First-principles data

Neutral $\mathrm{V_{Zr}}$ in Hf$_{2}$ZrS$_{5}$Te [P3m1, #156] (pure-element reservoirs, 36-atom supercell) was studied in PBE+D3(BJ) (remark: doubtful), where its defect formation energy equals 8.58 eV.
Neutral $\mathrm{V_{Mo}}$ in ZrMoN$_{2}$ [P3m1, #156] (-0.5% biaxial strain in the (0001) plane of the ordered structure, 36-atom supercell, referenced to the pure elements) was studied in PET-OMat-S (machine-learned potential), where its defect formation energy equals -0.25 eV.
PtPd$_{2}$NiSi$_{2}$Ge$_{2}$ [Pm, #6] was studied in PBEsol, where its formation enthalpy equals -0.54 eV/atom.
$\mathrm{Sb_{Ge}}$ (4-fold site) in γ-germanium(IV) nitride (1 in every 12 substituted) was studied in PBEsol (remark: doubtful: it includes the strain energy of another functional's geometry), where its substitution energy equals 2.74 eV.